Rb5PSe4Cl2 (Amm2) by r2SCAN+rVV10 → hole mass (along b) 1.3 m_e, hole mass (along c) 2.1 m_e
PdPt5Zn6 (P2/m) by r²SCAN → permittivity at 633 nm (ε1) -5.5, permittivity at 633 nm (ε2) 14
CeNiSn (P63/mmc) by r²SCAN → mean Bader charge (Ce) 1.44 e, mean Bader charge (Ni) -0.69 e, mean Bader charge (Sn) -0.75 e
K2TlAlF6 (R-3) by r²SCAN → electron mass (in the ab plane) 1.2 m_e, electron mass (along c) 2.6 m_e
Rh3Ga4 (R-3m) by r²SCAN → nearest neighbours (Rh–Ga) 2.50 Å
CaNiRhSi2 (I-4m2) by r²SCAN → volume 16 Å³/atom
Sr3Nb2O8 (R-3m) by r²SCAN → volume 16 Å³/atom
Sc4Ru7Si6 (Im-3m) by r²SCAN → field gradient Vzz (Sc) 5.70 ×10²¹ V/m², field gradient's asymmetry (Sc) 0.00, quadrupole coupling size (Sc) 30.3 MHz, highest NQR line (Sc) 6.50 MHz, field gradient Vzz (Si) 0.87 ×10²¹ V/m², field gradient's asymmetry (Si) 0.00